Li4BaP2 in R-3m
functional: PET-OMAD-S (machine-learned potential)
elastic constant C44: 25.02 GPa
Poisson's ratio (Hill average): 0.194
longitudinal speed of sound in a polycrystal: 5.265 km/s
transverse speed of sound in a polycrystal: 3.245 km/s
elastic Debye temperature: 401.9 K

Sc₃NiAl₅ in #189
functional: SevenNet-0 (machine-learned potential)
elastic constant C44: 44.33 GPa
Poisson's ratio (Hill average): 0.330
longitudinal speed of sound in a polycrystal: 6.368 km/s
transverse speed of sound in a polycrystal: 3.209 km/s
elastic Debye temperature: 411.2 K

SrSiN₂ in #122
functional: PET-OMat-S+D3(BJ) (machine-learned potential)
elastic constant C44: 92.26 GPa
Poisson's ratio (Hill average): 0.270
longitudinal speed of sound in a polycrystal: 7.208 km/s
transverse speed of sound in a polycrystal: 4.046 km/s
elastic Debye temperature: 568.7 K

Al2CO in P-4m2
functional: MACE-MPA-0 (machine-learned potential)
elastic constant C44: 113.8 GPa
Poisson's ratio (Hill average): 0.273
longitudinal speed of sound in a polycrystal: 9.926 km/s
transverse speed of sound in a polycrystal: 5.544 km/s
elastic Debye temperature: 819.4 K

Sc₄AlGaN₂ in #187
functional: PET-OMat-S (machine-learned potential)
elastic constant C44: 64.70 GPa
Poisson's ratio (Hill average): 0.227
longitudinal speed of sound in a polycrystal: 6.840 km/s
transverse speed of sound in a polycrystal: 4.065 km/s
elastic Debye temperature: 530.5 K

CsPb2F5 in I4/mmm
functional: PBEsol
elastic constant C44: -1.81 GPa

CaCdSi in #194
functional: HISS
elastic constant C44: 33.92 GPa
Poisson's ratio (Hill average): 0.204
longitudinal speed of sound in a polycrystal: 4.896 km/s
transverse speed of sound in a polycrystal: 2.987 km/s
elastic Debye temperature: 341.7 K

Cd₆Zn₂SSe₇ in #156
functional: MACE-MPA-0 (machine-learned potential)
elastic constant C44: 12.68 GPa
Poisson's ratio (Hill average): 0.345
longitudinal speed of sound in a polycrystal: 3.537 km/s
transverse speed of sound in a polycrystal: 1.719 km/s
elastic Debye temperature: 189.3 K

VNbCSn in #164
functional: PET-MAD-S 1.6 (machine-learned potential)
elastic constant C44: 82.85 GPa
Poisson's ratio (Hill average): 0.287
longitudinal speed of sound in a polycrystal: 5.651 km/s
transverse speed of sound in a polycrystal: 3.086 km/s
elastic Debye temperature: 418.4 K

YSc₂In₃N₆ in #164
functional: PET-OMat-S (machine-learned potential)
elastic constant C44: 89.90 GPa
Poisson's ratio (Hill average): 0.244
longitudinal speed of sound in a polycrystal: 6.765 km/s
transverse speed of sound in a polycrystal: 3.938 km/s
elastic Debye temperature: 555.8 K

NbRhSb in #216
functional: PBEsol
elastic constant C44: 41.93 GPa
Poisson's ratio (Hill average): 0.390
longitudinal speed of sound in a polycrystal: 4.986 km/s
transverse speed of sound in a polycrystal: 2.119 km/s
elastic Debye temperature: 265.8 K

CuAuAgIn in #131
functional: SevenNet-0 (machine-learned potential)
elastic constant C44: 8.99 GPa
Poisson's ratio (Hill average): 0.450
longitudinal speed of sound in a polycrystal: 3.215 km/s
transverse speed of sound in a polycrystal: 0.973 km/s
elastic Debye temperature: 127.2 K